{"formula": "H interstitial near the amorphous HfO2/monolayer WS2 interface", "case": "z = 6.0 Å into a-HfO2 (z = 0 at interface 1), nearest bonded atoms 1 O at q = +1 and 2 Hf at q = -1", "xc": "TASK", "remark": "one site in one model; one charge is only metastable; not converged with the cell's size; its depth differs with its charge; the same calculation in HSE06 missed its lab check", "E_t − E_V (+1/0, ML WS2) [eV]": 4.71, "E_t − E_V (+1/-1, ML WS2) [eV]": 2.71}